Computed values

We ran r2SCAN+rVV10 on rescaled PBEsol geometries on the Cd impurity on the (100) surface of nickel (space group Fm-3m, No. 225) (unreconstructed vicinal (9 -1 1) surface, steps along [011], terrace width 11.0 Å, one Cd atom per 7.3 Å of step length) (remark: not checked against measurements) and found that its binding energy to the step (from its best terrace site to its best step site, positive if it gathers at steps) is 0.09 eV, its change in the step energy per length (on moving the Cd from the terrace to the step) is -12 meV/Å, its log10 of the ratio of its best step site's occupancy to its best terrace site's (dilute Boltzmann estimate at 25 °C) is 1.5, its log10 of the ratio of its best step site's occupancy to its best terrace site's (dilute Boltzmann estimate at 200 °C) is 0.9 and its log10 of the ratio of its best step site's occupancy to its best terrace site's (dilute Boltzmann estimate at 400 °C) is 0.6.
We ran RPBE on rescaled PBEsol geometries on the Sn impurity on the (111) surface of copper (space group Fm-3m, No. 225) (non-reconstructed (557) vicinal, terraces 12.4 Å across bounded by close-packed type-A steps (square-faceted risers), Sn line density 1 per 7.6 Å of step) (remark: not checked against measurements; sensitive to the k-mesh) and found that its binding energy to the step (from its best terrace site to its best step site, positive if it gathers at steps) is 0.16 eV, its change in the step energy per length (on moving the Sn from the terrace to the step) is -21 meV/Å, its log10 of the ratio of its best step site's occupancy to its best terrace site's (dilute Boltzmann estimate at 25 °C) is 2.7, its log10 of the ratio of its best step site's occupancy to its best terrace site's (dilute Boltzmann estimate at 200 °C) is 1.7 and its log10 of the ratio of its best step site's occupancy to its best terrace site's (dilute Boltzmann estimate at 400 °C) is 1.2.